DFT results

orthorhombic Cu2MgO4 (Cmcm) by r2SCAN meta-GGA → C11 350 GPa, C12 109 GPa, C13 90.5 GPa, C22 327 GPa, C23 138 GPa, C33 324 GPa
SrNiTiS3 (P21/m) by r2SCAN meta-GGA → C44 44.6 GPa, C55 39.9 GPa, C66 65.7 GPa, C15 -11.7 GPa, C25 0.3 GPa, C35 8.3 GPa
orthorhombic CuPt2RhO6 (Cmmm) by r2SCAN meta-GGA → C11 318 GPa, C12 157 GPa, C13 126 GPa, C22 363 GPa, C23 163 GPa, C33 335 GPa
triclinic CaSn2O5 (P-1) by r2SCAN meta-GGA → C44 53.5 GPa, C55 63.0 GPa, C66 67.3 GPa, C14 11.9 GPa, C15 8.4 GPa, C16 -4.7 GPa
tetragonal Sc2Ni2Ag (P4/mbm) by r2SCAN meta-GGA → C11 157 GPa, C12 93.5 GPa, C13 85.2 GPa, C33 141 GPa, C44 45.7 GPa, C66 44.0 GPa
trigonal Cu2FeCrO4 (P-3m1) by r²SCAN+U → C11 242 GPa, C12 81.0 GPa, C13 123 GPa, C33 480 GPa, C44 27.6 GPa, C14 0.8 GPa
monoclinic C10H18CoN2O8 (P2_1/c) by r²SCAN+rVV10 → C46 0.4 GPa
D022 VAl3 by r2SCAN meta-GGA → C11 245 GPa, C12 102 GPa, C13 52.5 GPa, C33 286 GPa, C44 116 GPa, C66 149 GPa
monoclinic ordered In0.5GaAl0.5S3 (C2/c) by r2SCAN meta-GGA → C46 17.0 GPa
orthorhombic CaAlPO (Pmc2_1) by r2SCAN meta-GGA (remark: elastically unstable) → C44 42.1 GPa, C55 27.6 GPa, C66 -13.9 GPa
ilmenite-type TlSbO3 by r²SCAN+rVV10 → C15 -5.1 GPa
Sn(NH3)2F4 (P21/c) by r²SCAN+rVV10 → C11 48.5 GPa, C12 11.7 GPa, C13 30.9 GPa, C22 33.7 GPa, C23 18.2 GPa, C33 84.0 GPa
NH4GaBP2O8(OH) (P21/c) by r2SCAN meta-GGA → C46 19.7 GPa
Ag2Al2Te3Se (C2) by r²SCAN+rVV10 → C46 -0.9 GPa
Ce3Ru4Al12 (P63/mmc) by r2SCAN meta-GGA → C11 244 GPa, C12 88.5 GPa, C13 48.6 GPa, C33 236 GPa, C44 77.3 GPa
monoclinic La4Ni2Ag3 (P2/m) by r2SCAN meta-GGA → C11 79.0 GPa, C12 38.9 GPa, C13 41.4 GPa, C22 81.3 GPa, C23 46.6 GPa, C33 79.4 GPa